Calculated properties

crystal, space group, system, method, remark, result
Mn2CuTa2O8, P-1, -, PBE+U, -, cell parameter a 5.404 Å; unit cell dimension b 5.519 Å; unit-cell parameter c 6.145 Å
Mn2Fe2CoNi3, P4mm, -, MEAM (force field), without LO-TO splitting, highest Γ-point phonon frequency 266 cm^-1
monoclinic Ge4SSe2Te, Pm, -0.5% equibiaxial strain in (001), rev-vdW-DF2, -, computed minimum direct band gap 0.645 eV
orthorhombic ScPb2SbO6, Imm2, -2.4% biaxial (100) strain at constant perpendicular cell length, DFT-PBE, -, mean NN distance 2.089 Å; minimum first-shell distance around Sb 1.964 Å; longest Sb–X distance (X = first-shell neighbor) 2.009 Å
orthorhombic Pd2LiAg3H4, Amm2, -, DFT-PBE, -, atomic volume 11.4 Å³ per atom
tetragonal Ba2SnTiO6, P4/mmm, -, DFT-PBE, doubtful, directionally averaged hole effective mass (harmonic mean) 1.287 m0
GaInPSb, R3m, -0.8% uniaxial strain along [0001], LAK, -, computed energy gap 0.46 eV
monoclinic Sn2CGe, Pm, under 6 GPa, DFT-PBEsol, doubtful, D(E) averaged from about 0.2 eV below to about 0.2 eV above E_F 0.377 states/eV per atom